DFT results

formula; symmetry; theory; remark; mixing energy relative to Cs₂Li₃I₅ and Rb₂Li₃I₅ in the C2/m structure [meV/atom]
CsRbLi3I5; Cm; DFT-LDA; doubtful: it includes the strain energy of another functional's geometry; 1.064